Simulation summary

Q: What does DD-PBE0 on HSE06 geometries give for the complex formed by arsenic at a substitutional site and platinum at a substitutional site (AsSi–PtSi) in diamond cubic Si (charge -1, spin 1, about C3v symmetry, nucleus: Si with 4 Si at 2.36 Å, 7.69 Å from the atom with the most spin, mean of 6 alike) (remark: the ground state is unsure; sensitive to the k-mesh)?
A: The spin-up minus spin-down electron count in the atom's Voronoi cell is 0.014 electrons.

Task: estimate the HSE06 hybrid DFT result for a silicon interstitial (Si_{i}) in β-Si3N4 (space group P63/m, #176) (charge +3, spin 1/2, about Cs symmetry, nucleus: Si with 4 N at 1.64 to 1.81 Å and 2 Si at 2.44 to 2.46 Å, part of the defect, 2.46 Å from the atom with the most spin).
Answer: spin-up minus spin-down electron count in the atom's Voronoi cell 0.004 electrons and Nd↑ − Nd↓ in the atom's PAW sphere 0.002 electrons